Simulation summary

r2SCAN+U gives TiNbO4 (space group C2/m) an average phonon frequency of the Ti atoms of 286 cm^-1, an average phonon frequency of the Nb atoms of 256 cm^-1 and an average phonon frequency of the O atoms of 422 cm^-1.